H/Si(110) (1 H on each first-layer Si), reaction aniline → NHPh* + H* (by N-H scission, opening one of the surface's Si-Si bonds), at a gas pressure of 10 Pa, in a 1.25 nm² simulation cell by transition-state theory on optB88-vdW//r2SCAN+rVV10 (remark: r2SCAN+rVV10 missed its lab check on sticking probabilities) -> k_B T² d ln k/dT for the reaction from the adsorbed state at 250 °C 1.43 eV, common logarithm of the forward reaction rate coefficient (per second, from the adsorbed state) at 250 °C -2.3, log10 of the rate constant of the reverse reaction in s⁻¹ at 250 °C 1.0, log10 of the forward rate per site in s⁻¹ at 250 °C, ignoring the reverse reaction -9.6